Simulation summary

Formula	Symmetry	Case	Theory	Remark	Result
FePtCu2	P4mm	(1 1 0) face, 3.8 Å thick film	MACE-MPA-0 (machine-learned potential)	-	γ_surf 1.66 J m-2
calcium fluoride	Fm-3m	Pd at the Ca position, 1 out of 8	r2SCAN+rVV10	-	total magnetic moment per cell 2 μB; highest spin moment of any atom 1.547 μB
ordered Cd0.25Zn0.75Se0.625S0.125Te0.25	Cm	-	Stillinger-Weber (force field)	-	bulk modulus B 68 GPa
ZrPtGe	Pnma	(0 0 1) face, 11.5 Å thick film	r2SCAN meta-GGA	-	mean NN distance 2.620 angstrom; film thickness measured between the outermost atomic centers 10.13 angstrom; min. internuclear distance 2.521 angstrom
Ga6N2PAs3	P1	neutral interstitial O atom, pure-element reservoirs, 24-atom supercell	DFT (PBEsol)	-	energy of formation -1.66 eV
Sc3Pd7	P-1	-	vdW-DF3-opt2	-	mean density of states in a window of roughly ±0.4 eV centred on E_F 0.337 states/eV per atom
NaCd4P3	R-3m	(11-20) face, 4.3 Å thick film	r2SCAN meta-GGA	-	E_vac − E_CBM 2.63 eV
La2Ir4ZnGe3	P-4m2	Ga substituting for Zn, 1 in 4	r2SCAN+SOC	-	mean density of states in a window of roughly ±0.4 eV centred on E_F 0.508 states/eV per atom
Zr2WGe2	P4/mbm	-	TASK	-	mean density of states in a window of roughly ±0.2 eV centred on E_F 0.257 states/eV per atom
ordered Ir4CuAl2.5Ga0.5	Amm2	-	r2SCAN+SOC	doubtful: it includes the strain energy of another functional's geometry	enthalpy of formation -0.67 eV atom⁻¹
ThZrTiO6	Cm	(0 1 0) face, 7.8 Å thick film	HISS	-	theoretical band-gap energy 5.86 eV
Rb2PdSSe	Imm2	(1 0 0) face, 7.4 Å thick film	HSE06 hybrid DFT	-	E_vac − E_CBM 1.90 eV
MgSc4PdCu2	R-3m	(11-20) face, 9.3 Å thick film	HSE06 hybrid DFT	-	mean density of states in a window of roughly ±0.2 eV centred on E_F 0.676 states/eV per atom
Ga5AlN6	C222	neutral interstitial F atom, pure-element reservoirs, 24-atom supercell	HSE06 hybrid DFT	doubtful: it includes the strain energy of another functional's geometry	energy of formation 2.15 eV
Mg5Zn4Al4	I4/m	(101) surface, 11.3 Å film	HSE06 hybrid DFT	doubtful: it includes the strain energy of another functional's geometry	γ_surf 0.82 J m-2
Ba3Lu2O6	I4/mmm	(1 0 1) face, 8.4 Å thick film	DFT (PBEsol)	-	γ_surf 0.70 J m-2